{"compound": "pyrazine-bridged coordination polymer [Ni(ZrF6)(C4H4N2)2] strained by +0.9%", "method": "r²SCAN-D4", "binding of Xe [kJ/mol]": 32.6}